Calculated properties

[PBEsol] Al3 Co2 Hf3 Rh1 [P-62m]: volume = 15.5 Å3/atom
[HSE06] Au1 In3 N4 Sr4 [I4mm]: calculated VBM–CBM gap = 0.00 eV